Simulation summary

- Sc2FePt in P4/mmm: r2SCAN electric field gradient Vzz at Pt -14.8 ×10²¹ V/m², (Vxx − Vyy)/Vzz at the Pt site 0.00
- elpasolite caesium silver indium chloride, structure from r2SCAN with the rVV10 vdW correction: G0W0@r2SCAN calculated E_gap 3.36 eV
- Fe6CoPt in R-3m: r2SCAN+SOC magnetic anisotropy constant K -1.83 MJ/m³, anisotropy energy E_ani -0.16 meV per magnetic atom
- Sc3Ir2Zn in Cmmm, Ir-193 Mossbauer data: r2SCAN Ir quadrupole splitting -0.40 mm/s, electric field gradient Vzz at Ir -2.61 ×10²¹ V/m², (Vxx − Vyy)/Vzz at the Ir site 0.03
- CsPa2S5 in Immm: HSE06 largest unsigned sphere-projected magnetic moment among protactinium sites 0.92 Bohr magnetons
- MgPdAl in Imma: r2SCAN energy of the lowest-lying plasmon 14.31 eV, width of the energy range where the principal components of Re ε differ in sign 0.00 eV
- Mg2Pt2Ga3 in C2/m: r2SCAN electric field gradient Vzz at Pt 11.5 ×10²¹ V/m², (Vxx − Vyy)/Vzz at the Pt site 0.93
- Ag4BiF8 in R-3m: HSE06 largest unsigned sphere-projected magnetic moment among silver sites 0.23 Bohr magnetons, largest unsigned sphere-projected magnetic moment among fluorine sites 0.12 Bohr magnetons
- SrMgGe in Pnma, boron-on-germanium substitution: HSE06 (0/−) charge transition level above the VBM 0.00 eV, (0/−) charge transition level below the CBM 0.39 eV
- MnZr6Br12 in R-3: r2SCAN+rVV10 closest Mn–Zr contact distance 2.40 angstrom, closest Zr–Br contact distance 2.70 angstrom
- Ba3Ir4Ge16 in I4/mmm, Ir-193 Mossbauer data: r2SCAN Ir quadrupole splitting 1.72 mm/s, electric field gradient Vzz at Ir 10.6 ×10²¹ V/m², (Vxx − Vyy)/Vzz at the Ir site 0.54
- Sc4Co2In5 in P2/m: r2SCAN mean spins by Hirshfeld partitioning (Co) 1.12 μB
- Nb4Ru5Ir in P-1, Ir-193 Mossbauer data: r2SCAN Ir quadrupole splitting 1.47 mm/s, electric field gradient Vzz at Ir 9.10 ×10²¹ V/m², (Vxx − Vyy)/Vzz at the Ir site 0.52
- Sc2InIrO8 in Cmmm, Ir-193 Mossbauer data: r2SCAN Ir quadrupole splitting -2.42 mm/s, electric field gradient Vzz at Ir -15.7 ×10²¹ V/m², (Vxx − Vyy)/Vzz at the Ir site 0.14
- K2EuBe2F8 in R-3m: r2SCAN+SOC magnetic anisotropy constant K 0.10 MJ/m³, anisotropy energy E_ani 0.11 meV per magnetic atom
- tetragonal bismuth oxyfluoride (001)/monoclinic HZO(001) [ferroelectric hafnia (100)] heterointerface: r2SCAN+rVV10 with HSE06 band edges (remark: this method missed its lab check) band offset CBM(BiOF) − CBM(HfZrO4) -1.92 eV
- NdAu2Si2 in I4/mmm: r2SCAN electric field gradient Vzz at Au -11.9 ×10²¹ V/m², (Vxx − Vyy)/Vzz at the Au site 0.00, abs(CQ) for Au 158 MHz, highest-frequency Au NQR line 79.0 MHz, electric field gradient Vzz at Si 0.51 ×10²¹ V/m²
- Hf2VAl3 in R-3m: r2SCAN+SOC orbital magnetic moment of hafnium with spins along c -0.050 Bohr magnetons, hafnium orbital moment m_orb for S ∥ a -0.045 Bohr magnetons
- Ba2AuHfSe5 in Cmc2_1, Au-197 Mossbauer data: r2SCAN+rVV10 Au quadrupole splitting -3.02 mm/s, electric field gradient Vzz at Au -26.0 ×10²¹ V/m², (Vxx − Vyy)/Vzz at the Au site 0.78
- Y2CoIr4P3 in P-4m2: r2SCAN+SOC magnetic anisotropy constant K -0.29 MJ/m³, anisotropy energy E_ani -0.29 meV per magnetic atom
- Mn2CoInC in P4/mmm: r2SCAN+SOC magnetic anisotropy constant K -0.51 MJ/m³, anisotropy energy E_ani -0.068 meV per magnetic atom
- Ba2Pt6ZnSi in R-3m: r2SCAN electric field gradient Vzz at Pt 25.2 ×10²¹ V/m², (Vxx − Vyy)/Vzz at the Pt site 0.97
- KNiP3O9 in R3: r2SCAN+U 298 K rms displacement ⟨u_c²⟩^(1/2) of oxygen atoms 0.095 angstrom, rms thermal displacement of O atoms normal to the c axis at 298 K 0.104 angstrom
- GeBi2Te4/tin diselenide bilayer: r2SCAN+rVV10 with HSE06 band edges band offset CBM(GeBi2Te4) − CBM(SnSe2) 0.134 eV